Computed values

crystal	symmetry	system	theory	remark	result
single Ca atom on freestanding GaS monolayer with one S vacancy in the top S layer	-	-	r2SCAN+rVV10	this method missed its lab check; a lower state that displaces an atom of the sheet isn't counted	binding energy at the most stable site, relative to the free atom (positive = bound) 3.01 eV; formation energy at the most stable site, referenced to bulk Ca -0.77 eV; energy change from an adatom on the pristine sheet to the most stable site -1.20 eV
Cu	Fm-3m	Co-B pair (Co on Cu's site and interstitial B), 108-site supercell	RPBE on rescaled r2SCAN geometries	not checked against measurements; the lone B has another site of nearly the same energy; the functionals find different magnetic states	binding energy of the lowest-energy configuration found (positive = attractive) 0.682 eV
cubic Mo	Im$\bar{3}$m	Al_Mo–Ti_Mo defect pair, supercell of 108 sites, pair distance 4.47 Å, ideal sites 4.46 Å apart, 2 shared host neighbours	PBEsol on rescaled r2SCAN geometries	the same calculation in r2SCAN missed its lab check on indium's pairs in Cu and Ag	binding energy E$_b$ (positive values indicate an attractive interaction) -0.049 eV
single Cd atom on freestanding GaSe monolayer with one Se vacancy in the top Se layer	-	-	r2SCAN+rVV10	this method missed its lab check; a lower state that displaces an atom of the sheet isn't counted	binding energy at the most stable site, relative to the free atom (positive = bound) 0.32 eV; formation energy at the most stable site, referenced to bulk Cd 1.00 eV; energy change from an adatom on the pristine sheet to the most stable site -0.16 eV
hexagonal Ru	P6$_3$/mmc	Cu_Ru–S_Ru defect pair, supercell of 96 sites, pair distance 2.99 Å, ideal sites 2.65 Å apart, 2 shared host neighbours	RPBE on rescaled r2SCAN geometries	the same calculation in r2SCAN missed its lab check on indium's pairs in Cu and Ag	binding energy E$_b$ (positive values indicate an attractive interaction) 0.370 eV
cubic Ru-Al compound RuAl	Pm$\bar{3}$m	C_i-H_i defect pair, CsCl type structure, 108-site supercell, 1.99 Å apart, sharing 3 host neighbours, C beside 2 Al and 4 Ru, H beside 2 Al and 2 Ru	DFT (r2SCAN)	not checked against measurements	binding energy E$_b$ (positive values indicate an attractive interaction) -0.699 eV
cubic Al	Fm$\bar{3}$m	complex of off-centre F_Al with one O interstitial, supercell of 108 sites, pair distance 2.66 Å, 1 shared host neighbour, F with 3 and O with 4 neighbouring Al	RPBE on rescaled r2SCAN geometries	not checked against measurements; may include binding to the vacancy beside F; the interaction reaches far, so further shells and periodic images may matter	binding energy E$_b$ (positive values indicate an attractive interaction) 0.216 eV
one H atom on freestanding h-BN monolayer with a 4-atom nanopore (one B and its 3 nearest neighbours missing)	-	-	r2SCAN+rVV10	barely checked against measurements	binding energy at the most stable site (relative to the free atom, positive if bound) 1.82 eV; adsorption energy vs ½ H$_2$ at the lowest-energy site 0.51 eV; lowest-energy-site energy relative to adsorption on the pristine layer -1.75 eV
single Ca atom on freestanding 1T-HfS$_2$ monolayer with one S vacancy in the top S layer	-	-	HSE06+rVV10 on r2SCAN+rVV10 geometries	the same calculation in r2SCAN+rVV10 missed its lab check; a site away from the opening is lower	binding energy at the most stable site, relative to the free atom (positive = bound) 3.26 eV; energy change from an adatom on the pristine sheet to the most stable site -0.01 eV
free-standing monolayer 1H-MoS$_2$ with three empty S columns encircling one ring and one adsorbed Pb atom	-	-	RPBE on r2SCAN+rVV10 geometries	the same calculation in r2SCAN+rVV10 missed its lab check	binding energy at the most stable site, relative to the free atom (positive = bound) 3.85 eV; energy at the top of the pass-through barrier, relative to the atom far from the sheet -0.27 eV; energy change from an adatom on the pristine sheet to the most stable site -3.26 eV; saddle-point energy for permeation through the sheet, relative to an adatom on the pristine sheet 0.33 eV
single V atom on S-deficient freestanding monolayer 1T-ZrS$_2$, with a closest pair of S atoms removed from the top and bottom surfaces	-	-	r2SCAN+rVV10	this method missed its lab check; includes a lasting relaxation of the sheet; the empty opening is metastable	binding energy at the most stable site, relative to the free atom (positive = bound) 3.90 eV; energy at the top of the pass-through barrier, relative to the atom far from the sheet -2.72 eV; formation energy at the most stable site, referenced to bulk V 1.01 eV; energy change on moving one V atom from the bulk to the transition state for crossing the sheet 2.19 eV; energy change from an adatom on the pristine sheet to the most stable site -0.14 eV; saddle-point energy for permeation through the sheet, relative to an adatom on the pristine sheet 1.04 eV
single Sr atom on freestanding 1T-SnS$_2$ monolayer with one S vacancy in the top S layer	-	-	HSE06+rVV10 on r2SCAN+rVV10 geometries	the same calculation in r2SCAN+rVV10 missed its lab check; a lower state that displaces an atom of the sheet isn't counted	binding energy at the most stable site, relative to the free atom (positive = bound) 4.56 eV; energy change from an adatom on the pristine sheet to the most stable site -0.81 eV
cubic Ir	Fm$\bar{3}$m	Cu_Ir–O_Ir pair (with O off-center), periodic simulation cell of 108 sites	DFT (r2SCAN)	this method missed its lab check on indium's pairs in Cu and Ag; may include binding to the vacancy beside O	binding energy of the lowest-energy configuration found (positive = attractive) 0.229 eV
orthorhombic nickel silicide (NiSi)	Pnma	Al–Al solute pair (both atoms on Si lattice sites), MnP-type, supercell with 96 lattice sites, 3.85 Å apart after relaxation, sites 3.80 Å apart in the perfect lattice, 2 host neighbours in common	PBEsol on rescaled r2SCAN geometries	not checked against measurements	binding energy E$_b$ (positive values indicate an attractive interaction) -0.039 eV
one B atom on free-standing pristine monolayer 1H-WSe2	-	-	rev-vdW-DF2 on r2SCAN+rVV10 geometries	barely checked against measurements; a lower site may be missing	binding energy at the most stable site (relative to the free atom, positive if bound) 3.28 eV
Sr adatom on free-standing 1H-WS$_2$ monolayer with a WS_6 vacancy, one W removed with all six nearest S	-	-	r2SCAN+rVV10	this method missed its lab check; the empty opening is metastable	binding energy at the most stable site, relative to the free atom (positive = bound) 5.77 eV; energy at the top of the pass-through barrier, relative to the atom far from the sheet -4.81 eV; formation energy at the most stable site, referenced to bulk Sr -3.80 eV; energy change on moving one Sr atom from the bulk to the transition state for crossing the sheet -2.83 eV; energy change from an adatom on the pristine sheet to the most stable site -4.52 eV; saddle-point energy for permeation through the sheet, relative to an adatom on the pristine sheet -3.55 eV
one Re atom on free-standing monolayer 1H-WSe2 with a vacancy of one W and all its six Se neighbours	-	-	rev-vdW-DF2 on r2SCAN+rVV10 geometries	the same calculation in r2SCAN+rVV10 missed its lab check; the empty opening is metastable	binding energy at the most stable site, relative to the free atom (positive = bound) 7.92 eV; energy change from an adatom on the pristine sheet to the most stable site -6.97 eV
cubic Co	Fm$\bar{3}$m	substitutional-interstitial Ti-O pair (Ti on the Co site), periodic simulation cell of 108 sites	DFT (r2SCAN)	not checked against measurements; r2SCAN overstates cobalt's moment	binding energy of the lowest-energy configuration found (positive = attractive) 0.906 eV
single Zr atom on S-deficient freestanding monolayer 1T-SnS$_2$, with a closest pair of S atoms removed from the top and bottom surfaces	-	-	RPBE on r2SCAN+rVV10 geometries	the same calculation in r2SCAN+rVV10 missed its lab check; a lower state that displaces an atom of the sheet isn't counted	binding energy at the most stable site, relative to the free atom (positive = bound) 6.87 eV; energy change from an adatom on the pristine sheet to the most stable site -0.90 eV
isolated Pt atom on suspended defect-free single-layer 2H-WSe$_2$, strained 2% biaxially in tension	-	-	r2SCAN+rVV10	this method missed its lab check	binding energy at the most stable site, relative to the free atom (positive = bound) 2.87 eV; formation energy at the most stable site, referenced to bulk Pt 3.24 eV
single selenium atom on a suspended graphene membrane with one six-membered ring removed and the 6 pore-rim atoms replaced by oxygen	-	-	RPBE-D3(0) on r2SCAN+rVV10 geometries	barely checked against measurements	binding energy at the most stable site (relative to the free atom, positive if bound) 1.07 eV
one C atom on free-standing graphene with a V2 defect	-	-	rev-vdW-DF2 on r2SCAN+rVV10 geometries	barely checked against measurements; a lower site may be missing	binding energy at the most stable site (relative to the free atom, positive if bound) 7.62 eV; lowest-energy-site energy relative to adsorption on the pristine layer -6.28 eV
one Cs atom on free-standing graphene with a divacancy whose 4 rim atoms are alternately substituted by N and O	-	-	rev-vdW-DF2 on r2SCAN+rVV10 geometries	the same calculation in r2SCAN+rVV10 missed its lab check	binding energy at the most stable site, relative to the free atom (positive = bound) 2.48 eV; energy at the top of the pass-through barrier, relative to the atom far from the sheet 3.61 eV; energy change from an adatom on the pristine sheet to the most stable site -0.95 eV; saddle-point energy for permeation through the sheet, relative to an adatom on the pristine sheet 5.15 eV
one F atom on free-standing pristine hexagonal bilayer SiO2	-	-	r2SCAN+rVV10	barely checked against measurements	binding energy at the most stable site (relative to the free atom, positive if bound) 1.03 eV; adsorption energy vs ½ F$_2$ at the lowest-energy site -0.18 eV
single Cs atom on Se-deficient freestanding monolayer 1T-PtSe$_2$, with a closest pair of Se atoms removed from the top and bottom surfaces	-	-	RPBE on r2SCAN+rVV10 geometries	the same calculation in r2SCAN+rVV10 missed its lab check	binding energy at the most stable site, relative to the free atom (positive = bound) 2.53 eV; energy at the top of the pass-through barrier, relative to the atom far from the sheet 1.25 eV; energy change from an adatom on the pristine sheet to the most stable site -0.98 eV; saddle-point energy for permeation through the sheet, relative to an adatom on the pristine sheet 2.80 eV
single Cs atom on freestanding monolayer 1H-MoTe$_2$ with an O_Te substitutional defect in the upper face	-	-	RPBE on r2SCAN+rVV10 geometries	the same calculation in r2SCAN+rVV10 missed its lab check	binding energy at the most stable site, relative to the free atom (positive = bound) 1.57 eV; energy at the top of the pass-through barrier, relative to the atom far from the sheet 5.30 eV; energy change from an adatom on the pristine sheet to the most stable site -0.62 eV; saddle-point energy for permeation through the sheet, relative to an adatom on the pristine sheet 6.26 eV
Sc adatom on free-standing 1H-WSe$_2$ monolayer with a WSe_6 vacancy, one W removed with all six nearest Se	-	-	r2SCAN+rVV10	this method missed its lab check; the empty opening is metastable	binding energy at the most stable site, relative to the free atom (positive = bound) 7.10 eV; energy at the top of the pass-through barrier, relative to the atom far from the sheet -6.90 eV; formation energy at the most stable site, referenced to bulk Sc -2.90 eV; energy change on moving one Sc atom from the bulk to the transition state for crossing the sheet -2.70 eV; energy change from an adatom on the pristine sheet to the most stable site -5.52 eV; saddle-point energy for permeation through the sheet, relative to an adatom on the pristine sheet -5.32 eV
single Pb atom on freestanding 1T-ZrS$_2$ monolayer with one S vacancy in the top S layer	-	-	rev-vdW-DF2 on r2SCAN+rVV10 geometries	the same calculation in r2SCAN+rVV10 missed its lab check	binding energy at the most stable site, relative to the free atom (positive = bound) 3.01 eV; energy at the top of the pass-through barrier, relative to the atom far from the sheet 0.56 eV; energy change from an adatom on the pristine sheet to the most stable site -0.43 eV; saddle-point energy for permeation through the sheet, relative to an adatom on the pristine sheet 3.15 eV
single Sr atom on freestanding InSe monolayer with one Se vacancy in the top Se layer	-	-	rev-vdW-DF2 on r2SCAN+rVV10 geometries	the same calculation in r2SCAN+rVV10 missed its lab check; a lower state that displaces an atom of the sheet isn't counted	binding energy at the most stable site, relative to the free atom (positive = bound) 2.91 eV; energy change from an adatom on the pristine sheet to the most stable site -1.29 eV
one Pb atom on suspended single-layer 1H-WS$_2$ with a pair of neighbouring V_S in the upper face	-	-	rev-vdW-DF2 on r2SCAN+rVV10 geometries	the same calculation in r2SCAN+rVV10 missed its lab check	binding energy at the most stable site, relative to the free atom (positive = bound) 2.93 eV; energy at the top of the pass-through barrier, relative to the atom far from the sheet 3.93 eV; energy change from an adatom on the pristine sheet to the most stable site -1.93 eV; saddle-point energy for permeation through the sheet, relative to an adatom on the pristine sheet 4.92 eV
single S atom interacting with a perfect free-standing monolayer of 1H-WSe$_2$	-	-	RPBE-D3(0) on r2SCAN+rVV10 geometries	barely checked against measurements; a lower state that displaces an atom of the sheet isn't counted	binding energy at the most stable site (relative to the free atom, positive if bound) 1.69 eV
V adatom on free-standing O-doped 1H-WS$_2$ monolayer (one upper-face S replaced by O)	-	-	rev-vdW-DF2 on r2SCAN+rVV10 geometries	the same calculation in r2SCAN+rVV10 missed its lab check	binding energy at the most stable site, relative to the free atom (positive = bound) 2.32 eV; energy at the top of the pass-through barrier, relative to the atom far from the sheet 0.75 eV; energy change from an adatom on the pristine sheet to the most stable site -0.12 eV; saddle-point energy for permeation through the sheet, relative to an adatom on the pristine sheet 2.96 eV